Computed values

## V_O–F pair near the Al2O3/GaN(0001) heterointerface, interface 2, GaN (000-1) (N face)/amorphous Al2O3, d = 1.1 Å into the Al2O3
r2SCAN results
remark: one site in one model; a nearby site is lower; a lower state of another sort isn't counted; a lower structure may be missing; not checked against measurements
binding energy (positive if bound) relative to interstitial F 5.2 Å into the amorphous Al2O3 (Fermi level at the VBM of GaN): 3.62 eV